With r²SCAN+rVV10, we obtain for InTl2Te2Se2 (P-4m2, No. 115) a width of the hyperbolic range of photon energy of 1.28 eV, a chroma C* of 14, a lightness L* of 64, a redness a* of -1, a yellowness b* of 14 and a least plasma energy over polarisations of 0.07 eV.
Calculations on Ti2TaMo2S2 (I4/mmm) with r2SCAN meta-GGA yield a width of the hyperbolic range of photon energy of 0.18 eV, a chroma C* of 3, a lightness L* of 74, a redness a* of 3, a yellowness b* of 0.00 and a least plasma energy over polarisations of 1.54 eV.
Calculations on SrSbSeF (P21/m, No. 11) with r2SCAN meta-GGA yield a width of the hyperbolic range of photon energy of 0.78 eV, a chroma C* of 16, a lightness L* of 67, a redness a* of 10, a yellowness b* of 12 and a share of sunlight that a flat surface absorbs of 53 %.
With r²SCAN+rVV10, we obtain for AlZnTl2Te5 (Imm2, No. 44) a width of the hyperbolic range of photon energy of 1.23 eV, a chroma C* of 12, a lightness L* of 56, a redness a* of -1, a yellowness b* of -12 and a least plasma energy over polarisations of 0.03 eV.
Calculations on BeCaGe (P4/nmm, No. 129) with r2SCAN meta-GGA yield a width of the hyperbolic range of photon energy of 0.20 eV, a chroma C* of 5, a lightness L* of 73, a redness a* of -3, a yellowness b* of -4 and a least plasma energy over polarisations of 0.65 eV.
Calculations on Sn4In4Ba (I4/mmm, No. 139) with r²SCAN+rVV10 yield a width of the hyperbolic range of photon energy of 0.00 eV, a chroma C* of 2, a lightness L* of 88, a redness a* of -1, a yellowness b* of -1 and a least plasma energy over polarisations of 2.56 eV.
With r²SCAN+rVV10, we obtain for RbCdIn6 (P4/mmm) a width of the hyperbolic range of photon energy of 0.00 eV, a chroma C* of 2, a lightness L* of 84, a redness a* of 1, a yellowness b* of 2 and a least plasma energy over polarisations of 2.50 eV.
With r2SCAN meta-GGA, we obtain for LuMg2S3 (C2/m) a width of the hyperbolic range of photon energy of 0.00 eV, a chroma C* of 12, a lightness L* of 42, a redness a* of 11, a yellowness b* of 3 and a least plasma energy over polarisations of 2.93 eV.
With r²SCAN+rVV10, we obtain for tetragonal indium monotelluride a width of the hyperbolic range of photon energy of 0.00 eV, a chroma C* of 6, a lightness L* of 74, a redness a* of -2, a yellowness b* of -6 and a share of sunlight that a flat surface absorbs of 58 %.
With r2SCAN meta-GGA, we obtain for PtLi2Si (P4/nmm, No. 129) a width of the hyperbolic range of photon energy of 0.09 eV, a chroma C* of 23, a lightness L* of 75, a redness a* of -2, a yellowness b* of 23 and a least plasma energy over polarisations of 3.47 eV.
With r²SCAN+rVV10, we obtain for Nb2Se3 (P21/m, No. 11) a width of the hyperbolic range of photon energy of 0.00 eV, a chroma C* of 1, a lightness L* of 68, a redness a* of 1, a yellowness b* of 0.00 and a least plasma energy over polarisations of 1.29 eV.
Calculations on HfGeSe (P4/nmm, No. 129) with r²SCAN+rVV10 yield a width of the hyperbolic range of photon energy of 0.45 eV, a chroma C* of 2, a lightness L* of 70, a redness a* of -1, a yellowness b* of -2 and a least plasma energy over polarisations of 1.11 eV.